Hf4BN3 (Pm-3m)
functional: r²SCAN
average volume per atom: 12.0 Å3/atom